crystal; symmetry; case; experimental value; theory; remark; result
Y2Ag2Se3S; Cm; 6 GPa; -; r2SCAN; -; static dielectric constant 15
W5Ag; Cmmm; -; -; HISS; without LO-TO splitting; highest zone-center phonon frequency 219 cm-1
NaAlSe2; I-42d; -; -; PBEsol; -; formation energy -1.0 eV/atom
SrO2; P4_2/mnm; -; -; r2SCAN; -; energy relative to the C2/c structure 78.26 meV/atom
stannite Cu2CdSiTe4; I-42m; -; -; LDA; doubtful: it includes the strain energy of another functional's geometry; formation energy -0.1 eV/atom
CrFePd8Au2; Fmmm; -; -; PET-OMat-S (machine-learned potential); not the ground state; formation energy -0.1 eV/atom
GeS2; Pna2_1; in the SiS2 lattice; unstrained GeS2 (phase not stated): band gap = 3.4 eV; DSH; -; calculated band gap 3.9 eV
ordered Ta2.5Nb0.5Rh; P-4m2; -; -; PBEsol; -; bulk modulus 238 GPa
VMn2; I4/mmm; -; -; HSE06; -; "elastic constant C13 138.7 GPa; elastic constant C33 544.9 GPa; elastic constant C44 135.1 GPa; Poisson's ratio (Hill average) 0.252; longitudinal speed of sound in a polycrystal 7.701 km/s; transverse speed of sound in a polycrystal 4.436 km/s"
Sr2Mg2HfScPt4; C222; -; -; PET-OMat-S (machine-learned potential); -; formation energy -0.9 eV/atom
WCo8; I4/mmm; -; -; PET-OMat-S (machine-learned potential); -; formation energy 0.1 eV/atom
Sr2CuO4; I4/mmm; -; -; MACE-MPA-0 (machine-learned potential); -; lowest optical phonon at the zone centre (negative if imaginary) 111.8 cm⁻¹
In4GaP2Sb3; R3m; in the In4GaAs2Sb3 lattice; -; r2SCAN; without LO-TO splitting; highest zone-center phonon frequency 297 cm-1
LaZn4Pd; F-43m; -; -; PET-MAD-S 1.6 (machine-learned potential); without LO-TO splitting; highest zone-center phonon frequency 245 cm-1
Ti3Pd2; I4/mmm; -; -; PBEsol; -; volume 16 Å³/atom
Ag2ZnSiS4; Pmn2_1; -1% isotropic strain within the (001) plane; -; r2SCAN; -; "longest distance from S to its first shell of neighbours 2.583 Å; strain normal to the (001) plane 0.791 %"
Na3AgI3Br; Pm-3m; -; -; r2SCAN; -; volume 31 Å³/atom
YNiP2; I-4m2; -; -; PBEsol; -; volume 16 Å³/atom
Hf3N2; R3m; -; -; HSE06; doubtful: it includes the strain energy of another functional's geometry; formation energy -1.4 eV/atom
InGa2P2As; I-4m2; 1.5 GPa; -; LDA; -; volume 22 Å³/atom
monoclinic CaGe2O5; -; -; -; AM05; -; calculated band gap 2.8 eV
ZrNbSb; I4/mmm; +2% biaxial strain in the (100) plane, other dimensions held; -; r2SCAN; -; "density of states within about 0.2 eV of the Fermi level 0.559 states/eV per atom; energy relative to the unstrained cell 15.17 meV/atom; mean in-plane stress, positive in tension 5.431 GPa"
Cu2HgSiS4; Pc; +3% shear strain between [001] and [010]; -; CHGNet 0.3.0 (machine-learned potential); -; lowest optical phonon at the zone centre (negative if imaginary) 21.80 cm⁻¹
ordered AlP0.4As0.6; R3m; -; -; r2SCAN; -; formation energy -0.7 eV/atom